Computed values

Mn13Ge2I24 [P-3] by r2SCANh (remark: the magnetic order is undecided) => net magnetic moment 1.3 μB per atom
ScTiCN [P4/nmm] by DFT-r2SCAN => volume 11 Å³ per atom
Ba6Ge14OsSi9O54 [Pm, #6] by DFT-HSE06 => calculated band gap 2.8 eV
Y11AgNb3ReO28 [P1, #1] by DD-r2SCANH with spin-orbit coupling => calculated band gap 2.4 eV
V10Re3Fe3Sb2(001) surface [I4/mmm, #139] by DFT-r2SCAN => adsorption energy of whole H2 in r2SCAN -0.26 eV
Cs2DyLuSe2S2 [Pm, #6] by DFT-HSE06 (remark: 4f levels left out) => calculated least direct gap 2.65 eV, calculated band gap with spin-orbit coupling 2.52 eV
TiTaVCo3Ge2Bi [Cm, #8] by DFT-r2SCAN => net magnetic moment 0.0 μB per atom
Gd3MgHO5 [Cmc21], (110) surface by DFT-r2SCAN => surface energy 0.9 J/m²
Fe2(SO4)3 [R-3, #148] by r2SCAN+rVV10 => formation energy -1.5 eV per atom [measured: formation enthalpy -2583 kJ/mol (298.15 K)]
Cd2SbBr2 [P21/c] by DD-RSH-CAM with spin-orbit coupling => calculated band gap 1.9 eV
Hf5Ti2N8 [Cmmm, #65] by DFT-r2SCAN => bulk modulus 244 GPa
W3Re2C4(10-10) surface [P63/mmc, #194] by the study of adsorption in HSE06 (starting from r2SCAN's structures) => adsorption energy of H by HSE06 -1.30 eV, adsorption energy of Cl by HSE06 -2.11 eV, adsorption energy of H less that of Cl by HSE06 0.81 eV
HgCd6Te7 [R3, #146] by DFT-r2SCAN => electronic permittivity by r2SCAN 8.13
PtIn(100) surface [C2/m, #12] by the study of adsorption in HSE06 (starting from r2SCAN's structures) => adsorption energy of H by HSE06 -0.59 eV, adsorption energy of S by HSE06 -0.51 eV, adsorption energy of H less that of S by HSE06 -0.09 eV
Ir2GaGe2(112) surface [P-4c2, #116] by DFT-r2SCAN => work function 4.7 eV
TiNb2O7 [C2/m] by r2SCAN+U => net magnetic moment 0.0 μB per atom
Pr4PdO7(20-1) surface [C2/m, #12] by band alignment in G0W0 (on r2SCAN's bands) (remark: the crystal distorts in a learned potential; 4f levels left out) => ionisation energy by G0W0 5.58 eV, electron affinity by G0W0 3.37 eV, barrier for holes from silicon by G0W0 at the most stable face -0.35 eV, limiting barrier from silicon by G0W0 -0.35 eV, barrier for electrons from silicon by G0W0 at the most stable face 1.25 eV
Lu3TiO6 [Ia-3, #206] by r2SCAN+U => volume 13 Å³ per atom
Cr2VO5(010) surface [Cmcm, #63] by DFT-r2SCAN => surface energy 1.2 J/m²
PbCu15Cd8GaSi7Te32 [P1] by HSEsol => density 5.91 g/cm³, energy above competing phases 44 meV/atom
MoPd(001) surface [P4/nmm, #129] by DFT-PBEsol => work function 4.5 eV
InSb3S6 [Cmc21, #36] by G0W0 from r2SCAN => calculated excess of the least direct gap over the band gap by G0W0, before the exciton 0.00 eV
Y3Hf2N5 [C2/m] by DFT-r2SCAN => shear modulus 156 GPa, Young's modulus 376 GPa
LiHCO3 [P-1, #2], scheme: MBD-FI, parts: layers by HSE06+TS (on r2SCAN+rVV10's structures) (remark: unreliable with an alkali metal) => exfoliation energy in HSE06+TS 79.2 meV/Å²